Simulation summary

tetragonal Y2ScPd (P4/mmm, no. 123) by r²SCAN => magnetic moment per atom 0.5 μB per atom
Ca3LaMg2 (Pmc21) by r²SCAN => magnetic moment per atom 0.1 μB per atom